Computed values

When neutral Zr_i in In2PdPt2Zr3Mg (space group Cm) (cell size N_atoms = 27) is calculated with DFT-HSE06, the density of states within about 0.4 eV of the Fermi energy is 0.346 states/eV per atom.
When Si substituting for In in InGa3N2As2 (space group Cmm2) (1 in 4) is calculated with vdW-DF2, the density of states within about 0.4 eV of the Fermi energy is 0.108 states/eV per atom.
We ran r2SCAN+SOC on AuRh2Mg8 (space group C2/m) and found that its density of states within about 0.4 eV of the Fermi energy is 0.335 states/eV per atom.
When AlZnMg6 (space group Cmmm) is calculated with DFT-HSE06, the density of states within about 0.4 eV of the Fermi energy is 0.318 states/eV per atom.
When Ir_Pt in ZnPt2MgBa (space group I-4m2) (1 of 10 replaced) is calculated with DFT-HSE06, the density of states within about 0.4 eV of the Fermi energy is 0.288 states/eV per atom.
We ran r2SCAN+rVV10 on TiTa2NbCo8 (space group Pmm2) and found that its density of states within about 0.4 eV of the Fermi energy is 1.073 states/eV per atom, its degree of spin polarisation around EF is 1.13 % and its max. atomic spin moment ms is 1.561 Bohr magnetons.
When Fe2Si (space group P-3m1) is calculated with WC, the density of states within about 0.4 eV of the Fermi energy is 0.686 states/eV per atom, the degree of spin polarisation around EF is 23.19 % and the max. atomic spin moment ms is 2.509 Bohr magnetons.
We ran OFR2 on neutral Kr_i in Al3Ir2 (space group P-3m1) (cell size N_atoms = 45) and found that its density of states within about 0.4 eV of the Fermi energy is 0.377 states/eV per atom.